First-principles data

When SiH3CH3 adsorbed on Ru/Si-terminated CsCl-type RuSi(110) precovered with 13.4 O per nm² (0.97 nm² cell) is calculated with rev-vdW-DF2 (remark: the surface itself rearranges; the layer rearranges into a lower form than its reference; it may split as it lands; may include a further rebuilding of the surface), the C–H bond length in the adsorbate is 1.10 Å, the C–Si bond length in the adsorbate is 1.88 Å and the longest Si-H bond length in the adsorbate is 1.50 Å. We ran rev-vdW-DF2 on SiH$_{3}$CH$_{3}$ adsorbed on Si-terminated TaSi$_{2}$(10$\bar{1}$2) precovered with 7.9 Br per nm² (slab cell with a surface area of 1.53 nm²) (remark: the surface itself rearranges; an adsorbed state may be short-lived; the layer has a lower arrangement that the search missed; may include a further rebuilding of the surface) and found that its C–H bond length in the adsorbate is 1.10 Å, its C–Si bond length in the adsorbate is 1.88 Å and its longest Si-H bond length in the adsorbate is 1.50 Å.